Simulation summary

* orthorhombic NbTaZr2Si4 (No. 47): PBEsol formation enthalpy -0.49 eV atom⁻¹
* HfVCSi (R3m): MACE-MPA-0 (machine-learned potential) Hill shear modulus 58.61 GPa, aggregate Young's modulus Y (VRH) 153.5 GPa, stiffness matrix element C11 245.3 GPa, stiffness matrix element C12 95.21 GPa, stiffness matrix element C13 95.10 GPa, stiffness matrix element C33 167.4 GPa
* SrSc2HfO6 (P4/mmm): mBJ (remark: doubtful) orientationally averaged effective hole mass (harmonic average) 1.354 m₀
* trigonal MgGe2PbO5 (No. 156), P = 0.5 GPa: r2SCAN+rVV10 (remark: doubtful: it relaxed to a cell whose proportions differ from the given one's by over 8%) volume 14.7 Å^3/atom
* NbW3S8, sheet, -2.4% uniaxial strain along a shortest lattice vector: PBEsol lateral strain ε_lat (in-plane) 0.507 %
* Cd4Se2STe (Pmm2): Stillinger-Weber (force field) volume 28.4 Å^3/atom
* hexagonal Zr4Al3C6 (No. 194), +2.4% [0001]/[11-20] shear strain: PBEsol electronic DOS in a window of about ±0.4 eV centered on the Fermi energy 0.097 states/eV per atom, strain energy 3.874 meV per atom, shear stress 4.268 GPa
* tetragonal TiSiC2 (No. 115): LAK (remark: doubtful: it includes the strain energy of another functional's geometry) formation enthalpy -0.13 eV atom⁻¹
* tetragonal LiOH (lithium hydroxide) (No. 129), +1.5% strain along [100], no Poisson relaxation: PBE+D3(BJ) mean nearest-neighbor separation 1.295 Å, minimum first-shell distance around H 0.970 Å, largest H–ligand distance in the first coordination shell 0.970 Å
* cubic LaSnScTiO6 (No. 216): r2SCAN theoretical bandgap energy 2.71 eV
* rhombohedral Mg2SeTe (No. 160): PBEsol (remark: doubtful) orientationally averaged effective hole mass (harmonic average) 0.431 m₀
* tetragonal PbSnO2 (No. 129), biaxially strained by +1.6% in the (001) plane: PBE+D3(BJ) theoretical minimum vertical band gap 1.747 eV